substitutional tin (Sn_Zn) near the interface in an amorphous Al₂O₃-on-InGaZn₄O₇ stack, both layers amorphous, 0.3 Å into the a-InGaZn₄O₇ from interface 1 / HISS (remark: one site in one model; shallow levels aren't counted) / equilibrium trap charge state with E_F at E_v of a-InGaZn₄O₇ 2 e / equilibrium charge state at E_F = E_C in a-InGaZn₄O₇ 0.00 e
clean Ge(100)-p(2×2) with buckled dimers, O atom (bonded to H and C, and to Ge of the surface) of intact adsorbed MeOH, coverage = 0.78/nm2 / r²SCAN ΔSCF on r²SCAN+rVV10 geometries (remark: less sure, as electrons probably drifted into a level that the hole pulls down) / BE(O 1s) relative to E_vac of the surface prior to adsorption (single-line experimental calibration) 538.96 eV
gas-phase reaction TaI5 + H2O → TaI4(OH) + HI / ωB97M(2)//PBE0-D3(BJ) (remark: not checked against measurements) / enthalpy of reaction at 298 K -0.9 kJ mol⁻¹
amorphous InGaZnO4, Zn atom (bonded to 4 O; 2.64 Å from the defect) at interstitial H (charge -1; as a hydroxyl; nearest metals Zn at 2.6 Å, Zn at 2.7 Å, In at 2.7 Å, In at 2.9 Å and Zn at 3.4 Å) / LAK on r²SCAN geometries (remark: such values missed their lab check; a learned potential made the glass; it may ionize in a larger cell; metals trap two of the electrons, and in HSE06 such forms are almost never as stable as charge +1) / C_Q (e²qQ/h) of ⁶⁷Zn -19.7 MHz
rs-Al₀.₆₇Sc₀.₃₃N doped with 6.25 cat.% Be and compensated by V_N on 2.08% of the N sites, stress-free, Al₂₉Sc₁₆Be₃N₄₇ SQS supercell, one configuration / PBEsol (remark: the same calculation in r2SCAN+rVV10 missed its lab check) / energy relative to the wurtzite phase 38.0 meV per formula unit
a-InGaZnO (In:Ga:Zn = 2:2:1), Zn atom (bonded to 4 O; 3.45 Å from the defect) at interstitial H (charge -1; as a hydroxyl; nearest metals Ga at 2.4 Å, In at 2.6 Å, In at 2.7 Å, In at 3.2 Å and In at 3.2 Å) / r2SCAN (remark: not checked against measurements; a learned potential made the glass; metals trap two of the electrons, and in HSE06 such forms are almost never as stable as charge +1; includes a lasting rearrangement of the glass; without the cell's charged background, about 0.2 eV higher per unit of positive charge; with the core hole its sign may differ) / Zn 1s binding energy shift in the initial-state approximation, relative to the Zn mean in the pristine film -0.12 eV / initial-state contribution to the Zn 1s binding energy shift, referenced to the same atom with no defect present 0.08 eV
polar orthorhombic zirconia, lanthanum-on-zirconium substitution / r²SCAN with HSE06 band edges (remark: this method missed its lab check) / max. stable charge state q 1 e / lowest stable charge state -1 e
amorphous WO3 with 4.1 OH per nm² (a model of tungsten's native oxide), reaction OH* + EtOH → OEt* + H2O (EtOH = ethanol), 1.46 nm² cell / rev-vdW-DF2//r²SCAN+rVV10 (remark: not checked against measurements; one patch of a glass that a learned potential made) / net reaction energy with reactants and products at infinite separation -0.17 eV